Simulation summary

With HSE06 on r²SCAN+rVV10 geometries, we obtain for a 180° domain wall of (010) orientation in ZrO2 in its polar orthorhombic Pca2_1 structure (Pbca-type wall configuration (polar layers in register, tetragonal pattern reversed) at a biaxial strain of -3% across the polar axis) (remark: not checked against measurements) a calculated energy band gap (of a single domain, on the supercell's k-mesh) of 5.44 eV, a calculated energy band gap (with the walls, on the supercell's k-mesh) of 5.41 eV, an E_VBM − E_VBM(single domain) of -0.01 eV and a conduction band edge relative to a single domain's of -0.04 eV.